| Compound | System | Theory | Remark | Result |
|---|---|---|---|---|
| pristine W(110) | reaction [C5H14NSi]* + Hf(MeCp)2Me(OMe) → Me* + [C5H14NSi]Hf(MeCp)2(OMe)* (Hf(MeCp)2Me(OMe) = methoxo(methyl)bis(methylcyclopentadienyl)hafnium) at a full inhibitor layer of (dimethylamino)trimethylsilane (bound by SiMe3(NMe2) → SiC5H14N* + ½ H2; 2.0 per nm²), 1.48 nm² cell | r2SCAN+rVV10 | not checked against measurements; from a constrained structure, not a true saddle | E<sub>TS</sub> relative to the separated reactants 1.50 eV; barrier height measured from the adsorbed state 2.11 eV |
| pristine Ru(0001) | reaction [CHO2]* + Ru(tmm)(CO)3 → [CHO2]Ru(tmm)(CO)2* + CO (Ru(tmm)(CO)3 = tricarbonyl(trimethylenemethane)ruthenium) at a full inhibitor layer of HCOOH (bound by HCOOH → CHO2* + ½ H2; 7.6 per nm²), less one molecule per cell,, 1.57 nm² cell | optB88-vdW//r2SCAN+rVV10 | not checked against measurements; from a constrained structure, not a true saddle | E<sub>TS</sub> relative to the separated reactants 1.78 eV; barrier height measured from the adsorbed state 2.56 eV |
| a-SiO<sub>2</sub> slab with 4.1 surface OH per nm² | reaction O-[C3H9Si]* + AlMe3 → O-AlMe2* + [C3H9Si]Me (AlMe3 = trimethylaluminium) at a full inhibitor layer of (dimethylamino)trimethylsilane (bound by SiMe3(NMe2) + H* → SiC3H9* + C2H7N; 2.8 per nm²), less one molecule per cell,, 1.45 nm² cell | rev-vdW-DF2//r2SCAN+rVV10 | not checked against measurements; one patch of a glass that a learned potential made; the slab has a lower form | E<sub>TS</sub> relative to the separated reactants 1.33 eV; barrier height measured from the adsorbed state 2.11 eV; energy of the adsorbed products relative to the separated reactants -1.06 eV; reaction energy from the separated reactants to the separated products -0.79 eV |
| bare Mo(110) | reaction [C2H5O]* + Ru(EtCp)2 → EtCp* + [C2H5O]Ru(EtCp) (Ru(EtCp)2 = bis(ethylcyclopentadienyl)ruthenium) at a full inhibitor layer of ethanol (bound by EtOH → C2H5O* + ½ H2; 5.9 per nm²), less one molecule per cell,, 1.54 nm² cell | rev-vdW-DF2//r2SCAN+rVV10 | not checked against measurements; a lower path may exist; from a constrained structure, not a true saddle; the reference layer relaxed to a lower form | E<sub>TS</sub> relative to the separated reactants 3.94 eV; barrier height measured from the adsorbed state 4.52 eV |
| pristine Cu(111) | reaction Ru(tmm)(CO)3 → Ru(tmm)(CO)2* + CO* (Ru(tmm)(CO)3 = tricarbonyl(trimethylenemethane)ruthenium) at a full inhibitor layer of methanesulfonic acid (bound by MeSO3H → CH3SO3* + ½ H2; 5.4 per nm²), 1.48 nm² cell | optB88-vdW//r2SCAN+rVV10 | not checked against measurements; a higher saddle may lie on the way; a surface atom is drawn up, over an unknown barrier; an unconfirmed saddle; the inhibitors move aside, over an unknown barrier; the reference layer relaxed to a lower form | E<sub>TS</sub> relative to the separated reactants 1.12 eV; barrier height measured from the adsorbed state 1.72 eV; transition-state energy difference between the inhibited and uninhibited surfaces (inhibited − uninhibited, each at its best site) 1.16 eV |
| a-Al<sub>2</sub>O<sub>3</sub> slab with 7.2 surface OH per nm² | reaction Ru(tmm)(CO)3 → Ru(tmm)(CO)2* + CO (Ru(tmm)(CO)3 = tricarbonyl(trimethylenemethane)ruthenium) at a full inhibitor layer of acetylacetone (enol) (bound by Hacac + OH* → C5H7O2* + H2O; 3.6 per nm²), 1.11 nm² cell | r2SCAN+rVV10 | not checked against measurements; a higher saddle may lie on the way; a surface atom is drawn up, over an unknown barrier; an unconfirmed saddle; one patch of a glass that a learned potential made; the slab has a lower form | E<sub>TS</sub> relative to the separated reactants 2.20 eV; barrier height measured from the adsorbed state 2.77 eV; transition-state energy difference between the inhibited and uninhibited surfaces (inhibited − uninhibited, each at its best site) 1.42 eV |
| NH<sub>2</sub>/NH-terminated amorphous Si<sub>3</sub>N<sub>4</sub> (4.3 NH<sub>2</sub>/nm², 4.3 NH/nm²) | reaction Mo(CO)6 → Mo(CO)5* + CO at a full inhibitor layer of CF3COOH (bound by CF3COOH + NH2* → C2O2F3* + NH3; 3.4 per nm²), less one molecule per cell,, 1.16 nm² cell | ωB97M-V//r2SCAN+rVV10 | not checked against measurements; its edge-sharing tetrahedra may be unusually reactive; one patch of a glass that a learned potential made; the slab has a lower form | E<sub>TS</sub> relative to the separated reactants 0.65 eV; barrier height measured from the adsorbed state 1.37 eV; transition-state energy difference between the inhibited and uninhibited surfaces (inhibited − uninhibited, each at its best site) 0.08 eV; energy of the adsorbed products relative to the separated reactants -0.11 eV; reaction energy from the separated reactants to the separated products 0.03 eV |
| a-HfO<sub>2</sub> slab with 6.7 surface OH per nm² | reaction Hf(NMe2)4 → HfC8H24N4(H)* (in which the surface's O-H bond parts, with what it took from the surface in brackets; Hf(NMe2)4 = tetrakis(dimethylamido)hafnium) at a full inhibitor layer of benzenethiol (bound by PhSH + OH* → C6H5S* + H2O; 4.2 per nm²), 1.19 nm² cell | ωB97M-V//r2SCAN+rVV10 | not checked against measurements; an unconfirmed saddle; one patch of a glass that a learned potential made; other bonds change too | E<sub>TS</sub> relative to the separated reactants 1.48 eV; barrier height measured from the adsorbed state 2.31 eV; transition-state energy difference between the inhibited and uninhibited surfaces (inhibited − uninhibited, each at its best site) 4.12 eV |